Formula & Case & Method & Remark & Result \\
\hline
amorphous SiO2 with 4.1 OH/nm² & reaction C2H6ClOSi* + H* → C2H7ClOSi at a full inhibitor layer of dichlorodimethylsilane (bound by SiMe2Cl2 + H* → SiC2H6Cl* + HCl; 2.8 per nm²), 1.45 nm² periodic slab model & transition-state theory on ωB97M-V//r2SCAN+rVV10 & r2SCAN+rVV10 missed its lab check on layers' densities and losses; one patch of a glass that a learned potential made; the slab has a lower form & Arrhenius parameter Ea for the forward rate constant at 250 °C 1.90 eV; log10 of the forward rate coefficient in s⁻¹ at 250 °C -5.7; log10 of the reverse rate constant in s⁻¹ at 250 °C 11.0; EA (Arrhenius) for volatile product desorption at 250 °C 0.60 eV; log10(k_des/s⁻¹) of the gaseous product at 250 °C 11.6 \\
O(2×2)/Ru(0001) surface with hcp-site O at 1/4 ML coverage & C atom (bonded to H and 2 C, and to Ru of the surface; C-C 1.42 to 1.46 Å, C-surface Ru 2.36 Å) of intact adsorbed thiophene, adsorption density 0.99 nm⁻² & r2SCAN ΔSCF on r2SCAN+rVV10 geometries & not checked against measurements; partly dissociated, with a bond stretched by over 18%; a bond of the surface opens & core-level C 1s binding-energy shift (relative to C bonded to H and 2 C in gaseous thiophene, after adding the adsorbate-free surface's work function) -0.80 eV; initial-state part of the C 1s shift (relative to C bonded to H and 2 C in gaseous thiophene, after adding the adsorbate-free surface's work function) 2.29 eV; final-state (screening) part of the C 1s shift (relative to C bonded to H and 2 C in gaseous thiophene, after adding the adsorbate-free surface's work function) -3.09 eV \\
otherwise H-covered 4H-SiC(0001) & band of the bend of SiH bonded to three C (2 modes per cell) at the reacting site before the step Cl* + H* → HCl(g) (at two neighbouring top atoms (Si-Cl and Si-H)), 1.0 nm² cell & rev-vdW-DF2 & not checked against measurements; less sure, as it couples to atoms that were held & IR intensity per cell with the field normal to the surface 0.0 km/mol \\
otherwise H-covered Si(001)-2×1 & band of the antisymmetric deformation of SiH3 bonded to Ge (4 modes per cell) at the reacting site after the step Si2H6(g) → SiH3* + SiH3* (at the two atoms of one dimer (bare Ge and bare Ge)), 2.4 nm² cell & r2SCAN+rVV10 & not checked against measurements; this method's intensities are noisy on Si and Ge, and weak ones by twofold or more; the product may have lower forms & IR intensity per cell with the field normal to the surface 6.1 km/mol \\
sinoite (Si2N2O) & pair made of a vacant Si site and a vacant O site, charge 0, spin 1, about C1 symmetry, nucleus: N with 2 Si at 1.70 to 1.71 Å, 3.0 Å from the atom with the most spin & DD-PBE0 on HSE06 geometries & the ground state is unsure & ¹⁴N isotropic hyperfine coupling constant 22.4 MHz; dipolar hyperfine coupling T of ¹⁴N (A∥ = A_iso + 2T) 17.8 MHz; e²Qq/h (¹⁴N) 4.80 MHz; spin density integrated over the atom's Voronoi cell 0.784 electrons \\
Rh & S substitutional & DFT-r2SCAN & the same calculation in PBEsol missed its lab check & P_min, lowest principal value of the elastic dipole tensor Pij (P > 0 for expansion) 3.1 eV; intermediate eigenvalue of the elastic dipole tensor (positive for lattice expansion) 3.1 eV; largest eigenvalue of the defect force-dipole tensor (positive when the defect expands the lattice) 5.4 eV \\
reaction MoCl(CO)4(g) + e⁻ → MoCl(CO)3⁺(g) + CO(g) + 2e⁻ & - & r2SCAN-D4//ωB97X-D3(BJ) & not checked against measurements & thermochemical threshold Eth(0 K) 9.69 eV \\
gas-phase formation of Zn(SiCl3)(C2H5) and C2H6 from Zn(C2H5)2 and SiHCl3 by silylation & - & transition-state theory with Eckart tunneling on PW6B95-D3(BJ)//ωB97X-D3(BJ) & not checked against measurements & log10 of the high-pressure-limit rate constant (cm³ molecule⁻¹ s⁻¹) at 100 °C -32.6; log10 of the high-pressure-limit rate constant (cm³ molecule⁻¹ s⁻¹) at 200 °C -29.0; log10 of the high-pressure-limit rate constant (cm³ molecule⁻¹ s⁻¹) at 300 °C -26.6; log10 of the high-pressure-limit rate constant (cm³ molecule⁻¹ s⁻¹) at 400 °C -24.8 \\
clean Cu(111) & tetrakis(dimethylamido)hafnium adsorbed on a full inhibitor layer of HCOOH (bound by HCOOH → CHO2* + ½ H2; 6.7 per nm²), 1.48 nm² periodic slab model & transition-state theory on optB88-vdW//r2SCAN+rVV10 & not checked against measurements; with estimated vibrations & log10 of the molecular desorption rate constant in s⁻¹ at 150 °C 9.9; log10 of the molecular desorption rate constant in s⁻¹ at 250 °C 12.3 \\
isolated neutral Al–Cs diatomic system & lowest state found, E(AB) − E(A) − E(B) & scalar-relativistic PBE0 & not checked against measurements & interaction energy at a separation of 2 Å 4.618 eV; interaction energy at a separation of 2.2 Å 2.153 eV; interaction energy at a separation of 2.4 Å 0.802 eV; interaction energy at a separation of 2.6 Å 0.054 eV; interaction energy at a separation of 2.8 Å -0.339 eV \\
amorphous InGaZnO4 cooled from the melt at 3 K/ps & O atom (bonded to 2 In and 1 Ga; 3.86 Å from the defect) at interstitial H (charge -1; as a hydroxyl; nearest metals Ga at 2.4 Å, Zn at 2.6 Å, Ga at 2.6 Å, In at 2.7 Å and In at 2.9 Å) & HSE06 on r2SCAN geometries & such values missed their lab check; a learned potential made the glass; metals trap two of the electrons, and in HSE06 such forms are almost never as stable as charge +1; includes a lasting rearrangement of the glass & ¹⁷O quadrupolar coupling constant C_Q 5.52 MHz \\
SnO2 (P42/mnm) with Ta on 2.08% of the Sn sites (5.7×10²⁰ cm⁻³) & periodic array of neutral dopants, at the undoped r2SCAN lattice, no spin-orbit coupling & TASK on r2SCAN geometries & not checked against measurements & height of the Fermi level above the conduction band bottom in the undoped crystal with the same free-electron density and a uniform neutralising background 0.829 eV \\
splitting of CH2OH* into CH2* and OH* on the RuAl(100) surface with aluminum as the outermost layer & - & harmonic transition-state theory on rev-vdW-DF2 & this method missed its lab check on barriers & log10(kf/s⁻¹) at 200 °C 8.2; log10(kf/s⁻¹) at 300 °C 9.2; log10(kf/s⁻¹) at 400 °C 9.9; log10 kb (s⁻¹ per site, unit coverages) at 300 °C 1.2 \\
the gas-phase reaction W(C6H6)2 → W(cyclo[CCHCHCHCHCH])(C6H6) + H & - & PBE0-D3(BJ) & not checked against measurements & heat of reaction, ΔH, at 298 K 395.4 kJ mol⁻¹; reaction entropy at 298 K and 1 bar 141 J/(mol K) \\
Si–H bond cleavage in Si(OH)3-H by OH⁻ in aqueous solution & 3 extra explicit H2O, [etchant] = 1 M, associative pathway & ωB97M-V/SMD//B3LYP-D4 & this method missed its lab check & gas-phase electronic energy component of the Gibbs free energy of activation at 25 °C 68.7 kJ mol⁻¹; solvation contribution to the Gibbs free energy of activation (implicit solvent, 25 °C) -6.3 kJ mol⁻¹; zero-point correction to the Gibbs free energy barrier at 25 °C -11.9 kJ mol⁻¹; thermal enthalpy component of the free energy barrier at 25 °C -0.4 kJ mol⁻¹; −TΔ‡S (25 °C) -0.2 kJ mol⁻¹ \\
an O vacancy near the interface of amorphous HfO2 on amorphous Al2O3 & 0.9 Å into the amorphous Al2O3 from interface 1, total charge 0, reaction: the O vacancy + H2 → 2 H on its cations & HISS + transition-state theory with a kT/h prefactor & one path at one site in one model; the products have a lower arrangement; not checked against measurements & log10 kr (s⁻¹, ZPE-corrected, T = 125 °C) -5.4; log10 kr (s⁻¹, ZPE-corrected, T = 400 °C) 2.3 \\